Computed values

[PBEsol] ordered Sn0.5Ge0.5Se (No. 166), -0.5% isotropic strain within the (0001) plane: energy relative to the unstrained cell = 0.411 meV/atom, mean in-plane stress, positive in tension = -0.476 GPa
[PET-OMat-S+D3(BJ) (machine-learned potential)] lithium tetrachlorogallate (No. 12), +1.5% uniaxial deformation along [010]: energy relative to the unstrained cell = 0.895 meV/atom, uniaxial stress, positive in tension = 0.885 GPa
[r2SCAN+rVV10] Ge2OF2 (C2/m), -1.5% biaxial strain in the (001) plane, other dimensions held: energy relative to the unstrained cell = 1.965 meV/atom, mean in-plane stress, positive in tension = -0.806 GPa
[SevenNet-0 (machine-learned potential)] ordered Sc0.5Al0.5N (No. 141), +0.8% isotropic strain within the (001) plane: energy relative to the unstrained cell = 1.591 meV/atom, mean in-plane stress, positive in tension = 3.092 GPa
[r2SCAN] phenacite-type germanium nitride, -3.6% isotropic strain within the (0001) plane: energy relative to the unstrained cell = 44.87 meV/atom, mean in-plane stress, positive in tension = -16.57 GPa
[MACE-MPA-0 (machine-learned potential)] Ba2ZrTiO6 (No. 25), -0.5% isotropic strain within the (010) plane: energy relative to the unstrained cell = 0.553 meV/atom, mean in-plane stress, positive in tension = -1.233 GPa
[GFN1-xTB (tight binding)] zinc-blende Si0.5Ge0.5, +2.4% isotropic strain within the (110) plane: energy relative to the unstrained cell = 11.92 meV/atom, mean in-plane stress, positive in tension = 3.310 GPa
[MACE-MPA-0 (machine-learned potential)] MnGaAlS4, 2D slab, +4.5% in-plane uniaxial strain perpendicular to the shortest lattice vector, other dimensions fixed: energy relative to the unstrained cell = 9.557 meV/atom, uniaxial stress, positive in tension = 3.752 N/m
[PET-OMat-S+D3(BJ) (machine-learned potential)] Cs4CdPb3Br12 (No. 229), (001) plane strained biaxially by +2.4%, remaining dimensions unchanged: energy relative to the unstrained cell = 7.457 meV/atom, mean in-plane stress, positive in tension = 1.178 GPa
[LDA] hexagonal boron nitride, +1.2% isotropic strain within the (0001) plane: energy relative to the unstrained cell = 8.630 meV/atom, mean in-plane stress, positive in tension = 12.79 GPa
[PET-OMat-S (machine-learned potential)] CoNiAl2 (No. 6), +0.8% isotropic strain within the (001) plane: energy relative to the unstrained cell = 1.470 meV/atom, mean in-plane stress, positive in tension = 2.302 GPa
[MACE-MPA-0 (machine-learned potential)] iron(II) bromide, 2D slab, biaxial strain ε_∥ = +2%: energy relative to the unstrained cell = 4.184 meV/atom, mean in-plane stress, positive in tension = 0.778 N/m